First-principles data

| compound | symmetry | case | functional | remark | result |
|---|---|---|---|---|---|
| ordered PbS0.25Se0.75 | Pmm2 | - | SCAN | doubtful | average electron effective mass 0.16 m_e |
| Au2PdInSn4 | P2/m | -0.75% biaxial strain in the (001) plane | r2SCAN | - | atomic volume 24 Å³/atom |